Calculated properties

DFT-PBEsol run on Al2Zr3Hf3N2 (Amm2, orthorhombic), +2.4% (100) biaxial strain finished: electronic density of states near the Fermi level (within about 0.2 eV) = 0.529 states/eV per atom, E(ε) − E(0) = 16.01 meV per atom, mean in-plane stress σ_∥ (positive = tensile) = 6.302 GPa
revPBE run on AlFeY2O6 (Fm-3m, cubic), under 20 GPa finished: electronic density of states near the Fermi level (within about 0.2 eV) = 0.349 states/eV per atom, spin polarization P close to the Fermi level = -99.99 %, largest local magnetic moment (spin contribution) = 0.836 Bohr magnetons
DFT-PBE run on Eu3SrO4 (Pm-3m, cubic) finished: electronic density of states near the Fermi level (within about 0.2 eV) = 0.564 states/eV per atom, spin polarization P close to the Fermi level = 85.20 %, shear modulus (VRH average) = 61.66 GPa, isotropic Young's modulus in the Voigt–Reuss–Hill (VRH) scheme = 151.3 GPa, elastic stiffness c11 = 187.4 GPa, elastic stiffness c12 = 44.96 GPa
DFT-r2SCAN run on rutile WO2 (P42/mnm) finished: electronic density of states near the Fermi level (within about 0.2 eV) = 0.229 states/eV per atom
DFT-PBE run on Ni2FeCo (P4mm, tetragonal) finished: electronic density of states near the Fermi level (within about 0.2 eV) = 0.999 states/eV per atom, average electron speed at the Fermi level = 2.866 10⁵ m/s, spin polarization P close to the Fermi level = -66.05 %, largest local magnetic moment (spin contribution) = 2.612 Bohr magnetons
DFT-PBE run on MgGeSi (R3m) finished: electronic density of states near the Fermi level (within about 0.2 eV) = 0.274 states/eV per atom, average electron speed at the Fermi level = 7.699 10⁵ m/s
DFT-PBE run on Pd4Ba2PAs3 (P4mm, tetragonal) (remark: doubtful) finished: electronic density of states near the Fermi level (within about 0.2 eV) = 0.407 states/eV per atom
DFT-r2SCAN run on NiSi (Pmmn), +1.5% uniaxial strain along [010] finished: electronic density of states near the Fermi level (within about 0.2 eV) = 0.254 states/eV per atom, average electron speed at the Fermi level = 6.047 10⁵ m/s
LAK run on HfZrTiN3 (P3m1), +1% uniaxial strain along [0001], other dimensions held finished: electronic density of states near the Fermi level (within about 0.2 eV) = 0.350 states/eV per atom
optB88-vdW run on MoHfS3Te (P3m1, trigonal), -1% (0001) biaxial strain finished: electronic density of states near the Fermi level (within about 0.2 eV) = 0.235 states/eV per atom
DFT-r2SCAN run on Fe3NiO6 (R3, rhombohedral) finished: electronic density of states near the Fermi level (within about 0.2 eV) = 0.367 states/eV per atom, spin polarization P close to the Fermi level = 14.32 %, largest local magnetic moment (spin contribution) = 3.574 Bohr magnetons
DFT-r2SCAN run on Mo2Nb (P-3m1, trigonal), +3.6% biaxial (0001) strain at constant perpendicular cell length finished: electronic density of states near the Fermi level (within about 0.2 eV) = 0.541 states/eV per atom, average electron speed at the Fermi level = 7.154 10⁵ m/s, E(ε) − E(0) = 61.84 meV per atom, mean in-plane stress σ_∥ (positive = tensile) = 15.90 GPa
DFT-r2SCAN run on AlNiCoPt (P4mm, tetragonal) finished: electronic density of states near the Fermi level (within about 0.2 eV) = 0.914 states/eV per atom, average electron speed at the Fermi level = 2.524 10⁵ m/s, spin polarization P close to the Fermi level = -45.04 %, largest local magnetic moment (spin contribution) = 1.617 Bohr magnetons
DFT-r2SCAN run on AlNaSi (P4/nmm, tetragonal) finished: electronic density of states near the Fermi level (within about 0.2 eV) = 0.097 states/eV per atom
revPBE run on Ag2CuBi (Fm-3m), at 8 GPa finished: electronic density of states near the Fermi level (within about 0.2 eV) = 0.337 states/eV per atom, average electron speed at the Fermi level = 7.714 10⁵ m/s
DFT-PBE run on Ga2Cu2Pt (R3m, rhombohedral) finished: electronic density of states near the Fermi level (within about 0.2 eV) = 0.422 states/eV per atom, Drude ħω_p (rms average over x, y and z) = 6.349 eV, in-plane Drude plasma frequency = 6.915 eV, intraband plasma energy for polarisation parallel to the c axis = 5.027 eV, direction-averaged resistivity scaling figure of merit (ρ_0λ) = 9.979 10⁻¹⁶ Ω m², resistivity–mean free path product in the basal plane = 8.142 10⁻¹⁶ Ω m²